Simulation summary

compound; space group; case; functional; ab-plane electron-phonon resistivity at 300 K [μΩ cm]; c-axis electron-phonon resistivity at 300 K [μΩ cm]; dimensionless electron–phonon coupling λel-ph; electron mean free path at 300 K [nm]; experimental value
CaCu2Al3; P6/mmm; -; DFT (r2SCAN); 9.793; 7.207; 0.244; 18.00; -
Mg3Cu4Al; P4/mmm; -; DFT (r2SCAN); 5.524; 6.400; 0.289; 18.50; -
BaLaCd2Zn2; P-3m1; -; DFT (r2SCAN); 74.32; 385.0; 1.104; 2.382; -
PtAg5; P-6m2; -; DFT (r2SCAN); 2.273; 4.665; 0.178; 39.65; -
Nb4Al3; P6/mmm; -; DFT (PBEsol); 79.62; 38.08; 0.881; 2.110; -
Ta2VRh; P4/mmm; -; DFT (r2SCAN); 27.91; 48.65; 0.610; 3.536; -
ScZrCu2Ga2; P-6m2; -; DFT (r2SCAN); 89.80; 88.04; 0.811; 2.513; -
Ta2Ge; I4/mmm; -; DFT (PBEsol); 24.87; 15.00; 0.427; 6.122; Ta2Ge (phase not stated): resistivity 330 μΩ cm (298 K)
ZrNiSi; I4/mmm; -; DFT (r2SCAN); 31.41; 13.38; 0.381; 6.732; -
V2In; I4/mmm; +3% uniaxial strain along [001]; DFT (PBEsol); 12.19; 84.78; 0.270; 7.292; -
Sc4Al2CN; P-3m1; on the lattice of Sc4Ga2CN; DFT (PBEsol); 48.27; 887.6; 0.833; 2.433; -
MoCuZn; P4mm; -; DFT (r2SCAN); 12.97; 26.22; 0.520; 7.558; -